Calculated properties

Formula; Symmetry; Functional; Average distance from the Y site to its 10 nearest neighbors [Å]
YC2 (yttrium dicarbide); C2/c; GGA-PBEsol; 2.622